the reaction SiH2I2* → SiH2I* + I* on Si-terminated PtSi(011) (axes b < a < c) precovered with 15.8 Si per nm², 1.58 nm² cell | r2SCAN+rVV10//rev-vdW-DF2 (remark: the same calculation in rev-vdW-DF2 missed its lab check on clean surfaces' barriers; the search may have missed a lower arrangement of the layer; it binds differently on the clean surface) | transition-state destabilisation relative to the clean surface, both energies referenced to the gas (positive = less stable) 0.19 eV
amorphous MgSiO3, one He atom, at one cell's bottleneck, in a ring of 1 Mg, 4 Si and 5 O atoms, centred 1.71 Å from the nearest atom of the undisturbed glass, closest contact He to O 2.12 Å | rev-vdW-DF2 on r2SCAN+rVV10 geometries (remark: not checked against measurements; a learned potential made the glass) | permeation barrier (highest point on the lowest-barrier path through the glass, relative to the free gas) 1.06 eV | diffusion energy barrier ΔE_diff (top of the easiest pathway through the glass, with the lowest-energy site as zero) 1.00 eV
cubic RhAl (rhodium aluminide) [Pm-3m, #221], vacancy-mediated Si diffusion, on Al's site, paired with a vacancy of Al | RPBE on r2SCAN geometries (remark: the same calculation in r2SCAN missed its lab check) | Ea for diffusion at constant cv 1.76 eV
lone calcium atom on a free-standing one-layer 1H-MoSe2 membrane with one vacant Se column (two Se atoms missing), where it lands | r2SCAN+rVV10 (remark: this method missed its lab check) | out-of-plane distance from the centre plane of the sheet 2.60 Å
amorphous ternary oxide containing gallium and zinc in a mole ratio of 2 to 1, O atom (neighbours Ga at 1.92 Å (which has 4 O), Zn at 1.95 Å (3 O), Zn at 2.00 Å (4 O), Ga at 2.12 Å (5 O); 2.38 Å from the defect) at an O vacancy holding two H (charge 0; as two H on metals; the missing O was bonded to 2 Ga and 1 Zn; nearest metals Ga at 2.0 Å, Zn at 2.0 Å, Ga at 2.3 Å, Ga at 3.2 Å and Ga at 3.2 Å) | DFT-r2SCAN (remark: not checked against measurements; a learned potential made the glass; with the core hole its sign may differ) | ΔEB(O 1s, initial state) with respect to the pristine-film O average 0.67 eV | change in the atom's initial-state O 1s binding energy on introducing the defect 1.64 eV
reaction Al(hfac)I* → AlI* + hfac* on Al/Cu-terminated η2-CuAl(001) (axes b < c < a), hfac: hexafluoroacetylacetonate | r2SCAN+rVV10//rev-vdW-DF2 (remark: this method puts whole depositions too far uphill) | energy change of the surface reaction, each species adsorbed on its own 1.22 eV
monoclinic hafnium(IV) oxide [P2_1/c, #14], Zr–Ti complex (ZrHf–TiHf), charge +1, spin 1/2, about C1 symmetry, nucleus: O with 1 Ti at 2.06 Å, 1 Zr at 2.24 Å and 1 Hf at 2.27 Å, with the most spin | PBEsol on HSE06 geometries | isotropic ¹⁷O hyperfine constant A_iso -19.0 MHz | axial component of the ¹⁷O hyperfine tensor, (A∥ − A_iso)/2 -71.0 MHz | oxygen-17 quadrupole coupling constant (QCC) -6.86 MHz | Voronoi spin population of the atom 0.489 electrons
solid C16H36N2O2Sb2 (SMILES CC(C)(C)[O][Sb]12=[Sb]([O]C(C)(C)C)([N]1C(C)(C)C)[N]2C(C)(C)C), molecular crystal, space group P21/c, 2 formula units per primitive cell | r2SCAN+rVV10//rev-vdW-DF2 (remark: the same calculation in rev-vdW-DF2 missed its lab check on differences between like compounds) | electronic energy change on sublimation (no vibrational terms) 129.9 kJ mol⁻¹ | subl. enthalpy (298 K) 127.0 kJ mol⁻¹
(0001) slab in vacuum with 7 cation layers cleaved from bulk wurtzite AlN (space group P6_3mc), 2×2 cell, with 3 × (OH⁻ added on the positive face and H⁺ added on the negative face), doped with 1 Sc for Al per 33 Å² cell, dopants in the outermost cation layer at the polarization's positive face | one-shot HSE06 on r2SCAN+rVV10 orbitals and geometries (remark: the same calculation in r2SCAN+rVV10 missed its lab check; includes a lasting rearrangement of the host) | energy of segregation from the centre of the film (negative if favourable) -2.024 eV per Sc
amorphous ternary oxide containing gallium and zinc in a mole ratio of 1 to 5, O atom (bonded to 4 Zn at 1.89 to 2.04 Å), defect-free, quenched sample 4 | DFT-r2SCAN (remark: such values missed their lab check; a learned potential made the glass) | ¹⁷O NMR quadrupolar coupling parameter C_Q 1.99 MHz | asymmetry parameter of the nuclear quadrupole interaction 0.43
NiCl2(10-14) with one added NiCl2 unit, reaction Ni* + 2 Cl* + 2 HBr(g) → NiBr2(g) + 2 HCl(g) at the added Ni atom (originally bonded to 4 Cl), 1.44 nm² cell | HSE06-D3(BJ)//r2SCAN+rVV10 (remark: r2SCAN+rVV10 missed its lab check on which materials etch) | overall reaction energy per atom removed 1.16 eV
gas-phase conversion of Sn(CH3O)Cl3 to Sn(CH3O)2Cl2 via protonolysis by CH3OH with release of HCl | PBE0-D3(BJ)//ωB97X-D3(BJ) | ΔHr(T = 298 K) 57.7 kJ mol⁻¹
the aqueous cleavage of the B-O bond of BF2-OSi(OH)3 (a cluster model of borosilicate glass) by OH⁻ with N(CH3)4⁺, 3 further explicit waters, etchant at 1 mol/L, its parts already together, associative path | PBE0-D3(BJ)/SMD//B3LYP-D4 (remark: this method missed its lab check) | Gibbs free energy barrier at 25 °C (largest rise from the reactants or any preceding minimum) 92.6 kJ mol⁻¹ | log10 of the reaction rate per bond in 1/s from the Eyring equation at 25 °C with the preassociated etchant complex at 1 M -3.4
MgZnO2 [Pmc21], interstitial Cl, an ordered alloy | DFT-r2SCAN (remark: the spin is unsure; a lower state may be missing; the guest may have taken a host atom's site) | number of unpaired electrons (q = +1) 0.0 | number of unpaired electrons (q = 0) 1 | number of unpaired electrons (q = -1) 0.0 | μ_Cl in the PAW sphere at defect charge state q = 0 0.01 μB
amorphous ternary oxide containing indium and gallium in a mole ratio of 2 to 1, Ga atom (neighbours O at 1.83, 1.86, 1.87 and 1.89 Å; nearest metal Ga at 3.07 Å; 1.77 Å from the defect) at an O vacancy (charge +2; the missing O was bonded to 3 In and 1 Ga; nearest metals Ga at 1.8 Å, In at 2.1 Å, In at 2.1 Å, In at 2.6 Å and Ga at 3.8 Å) | HSE06 ΔSCF on r2SCAN geometries (remark: not checked against measurements; a learned potential made the glass; includes a lasting rearrangement of the glass; without the cell's charged background, about 0.2 eV higher per unit of positive charge) | Ga 2p binding energy relative to the average for gallium in the defect-free film 0.05 eV
aluminum (111) (clean starting surface, added fluorine coverage 14.5 nm⁻²), recoil ejection of AlF from the surface, kick along the outward normal to the group AlF as a whole, which has 1 Al-Al and 4 Al-F bonds to the surface and whose Al lies 1.46 Å below the highest atom, 0.83 nm² cell at 0 K, one trajectory after a recoil of 8.315 eV, the departing fragment being the kicked atoms with any ligands that hung on them, less any that have broken away | r2SCAN molecular dynamics | total on-site magnetic moment of the departing fragment's atoms at 134.68 fs 0.29 μB | total on-site magnetic moment of the departing fragment's atoms at 170.64 fs 0.27 μB | total on-site magnetic moment of the departing fragment's atoms at 222.94 fs 0.28 μB
otherwise Cl-covered Si(001)-2×1, reaction P(SiH3)3(g) → P(SiH3)2* + SiH3* (dissociative adsorption) at the two atoms of one dimer (bare Si and bare Si), 2.36 nm² cell | RPBE//r2SCAN+rVV10 (remark: not checked against measurements) | energy change on reactant adsorption (adsorbed minus separated) 0.18 eV | ΔE_rxn (separated reactants → product) -0.44 eV
Zr(CH3)Br3* on Al-terminated D0₂₃ (tI16) ZrAl3(110) | rev-vdW-DF2 (remark: this method missed its lab check) | reaction energy to form it from solid zirconium and gaseous HBr, CH4 and H2 -5.97 eV
amorphous ternary oxide containing indium and zinc in a mole ratio of 2 to 1, O atom (bonded to 3 In; 1.81 Å from the defect) at interstitial H (charge +1; as a hydroxyl; nearest metals Zn at 2.4 Å, In at 2.6 Å, In at 2.8 Å, In at 2.9 Å and In at 3.0 Å) | DFT-r2SCAN (remark: such values missed their lab check; a learned potential made the glass; the structure isn't a minimum in HSE06) | ¹⁷O NMR quadrupolar coupling parameter C_Q 4.87 MHz | asymmetry parameter of the nuclear quadrupole interaction 0.31
gas-phase conversion of Ga(C2H5)3 to Ga(C2H5)2Br via protonolysis by HBr with release of C2H6 | transition-state theory with Eckart tunneling on ωB97M-V//ωB97X-D3(BJ) (remark: this method missed its lab check on rates) | log10 per-collision reaction probability (HPL, 100 °C) -5.3 | log10 per-collision reaction probability (HPL, 200 °C) -5.0 | log10 per-collision reaction probability (HPL, 300 °C) -4.8 | log10 per-collision reaction probability (HPL, 400 °C) -4.7
wurtzite BeO alloyed with Mg at 25% of the cation sites, stress-free, one quasi-random Be36Mg12O48 cell, lowest unconstrained path found for polarization reversal in 48 formula units | HSE06 on r2SCAN+rVV10 geometries (remark: not checked against measurements) | barrier height for polarization switching 37.6 meV per formula unit
bixbyite scandium sesquioxide, Pd interstitial defect (Pd_i) | G₀W₀@r2SCAN + r2SCAN relaxation energies (remark: a lower state may be missing; less sure for a partly filled d or f shell; an unsure finite-size correction; the host's gap may be too narrow; not converged with the cell's size; not checked against measurements) | transition level ε(4+/3+) measured from the VBM 1.05 eV
WN [Pm-3m], Rh on W's site | RPBE on r2SCAN geometries (remark: not checked against measurements) | heat of solution of rhodium (references: bulk Rh and bulk W) 2.04 eV
rock-salt magnesium monoxide, Au replacing Mg (AuMg), charge +1, spin 1, about Oh symmetry, nucleus: Mg with 6 O at 2.06 to 2.10 Å, 4.26 Å from the atom with the most spin, mean of 6 alike | PBEsol on HSE06 geometries | ²⁵Mg quadrupolar coupling constant CQ 0.36 MHz | Voronoi spin population of the atom 0.010 electrons